Simulation summary

BaNb2O6 (C2221), (011) surface / band alignment (HSE06, as a correction to r²SCAN) (remark: from the mean of two faces 0.9 eV apart; about 1.0 eV less on a face of like energy) / HSE06 valence band offset (hole barrier) from cubic SiC: 1.09 eV / lowest carrier injection barrier from cubic-phase SiC calculated with HSE06 for the lowest-energy facet: 1.09 eV
HfVO4 (P2/c), ion: O, by: vacancy, directions: 3 / a search for hops corrected in HSE06 (with a learned potential, which alone relaxed some or all structures) (remark: here with no correction for the supercell's size) / O vacancy migration barrier for 3D diffusion (HSE06): 0.89 eV
Y2AgS (010) (Cmcm) / r²SCAN / work function Φ: 2.62 eV
Pd9Te4 (10-1) (P21/c) / r²SCAN / specific surface energy: 0.76 J m-2
AgHgGaS3 (Cm) / r²SCAN / mean atomic volume: 23.0 A^3/atom
V40C16S (P1), ISPIN = 1 / r²SCAN / ΔHf: -0.46 eV/atom
Nb6RhAu (Pm-3) / r²SCAN (remark: −1.24 eV and −0.90 eV on other faces) / r²SCAN adsorption energy of H: -1.15 eV
Ti2TaTl (001) (P4/mmm) / r²SCAN / r²SCAN adsorption energy E_ads of molecularly adsorbed H2O: -0.83 eV
TiWSi (Pnma), (210) surface / r²SCAN / work function Φ: 4.64 eV
YRu2Ge2 (001) (I4/mmm) / RPBE / adsorption energy of atomic oxygen at the GGA-RPBE level: -0.467 eV
CdBe15Te8S8 (C2) / r²SCANh / net spin moment: 0.00 μ_B/atom
Ho5Tl3 (213) (I4/mcm) / r²SCAN (remark: perhaps lowered by a distortion) / specific surface energy: 1.11 J m-2
titanium trisulfide (TiS3) (P21/m) / r²SCAN+D4 / volumetric mass density: 3.20 g/cm3 / formation energy with respect to competing phases: -21 meV/atom; vs observed: density = 3.25 g/cm³ (x-ray)
C2H6P2S6 (P21/c), B-for-C substitution / the study of a defect (r²SCAN+rVV10, against HSE06's band edges) / defect formation energy at mid-gap under the most favorable growth conditions: 2.67 eV
Mn3C2 (20-25) (R-3c) / r²SCAN / specific surface energy: 1.98 J m-2
BiSc3Te2 (01-12) (R-3m) / r²SCAN+rVV10 / specific surface energy: 0.78 J m-2
YGe3 (010) (Cmcm) / PET-MAD / adsorption energy of intact H2 from a machine-learned potential, with geometries optimized by the same potential: -0.09 eV
YCuTe2 (01-13) (P3m1) / r²SCAN / specific surface energy: 0.33 J m-2
Ni4GaGe (Pmc21) / r²SCAN / modulus of rigidity: 69 GPa / tensile modulus: 186 GPa
defect chalcopyrite HgIn2Te4, Be-for-In substitution / the study of a defect (r²SCAN+rVV10, against HSE06's band edges) / defect formation energy at mid-gap under the most favorable growth conditions: 0.42 eV
Cs2GeO2Se (P-1) / r²SCAN+rVV10 / mean atomic volume: 26.8 A^3/atom
Ta3Si2 (211) (P4/mbm) / the study of adsorption in HSE06+D4 (starting from r²SCAN's structures) / HSE06-D4 Ead of H: -1.18 eV / HSE06-D4 Ead of S: -3.45 eV / HSE06-D4 adsorption energy of H relative to that of S: 2.27 eV
CuCd2GaSe4 (I-42m) / r²SCAN+rVV10 / net spin moment: 0.00 μ_B/atom
Ba2CdSe3 (Pnma) / r²SCAN / calculated minimum direct band gap: 2.15 eV